DFT results

formula, system, functional, remark, shift of the metal/oxide barrier for electrons (positive toward higher effective work function) [eV]
Mg_Hf in the TiN(001)/m-HfO2(010)/TiN(001) stack with 3.7 excess O per nm², "3.2 Å from the electrode's outer plane at interface 1, in the monoclinic HfO2, at a site bonded to 6 O, 9.4×10¹³ per cm²", HSE06, one site in one model; only its sign was checked against measurements, 0.27